Within r²SCAN+rVV10, V4TiC5 (space group R-3m) is found to have a density of states within about 0.2 eV of the Fermi energy of 0.366 states/eV per atom.
Pt7Cu (space group Fm-3m) was studied in DFT-PBEsol, where its density of states within about 0.2 eV of the Fermi energy equals 1.180 states/eV per atom.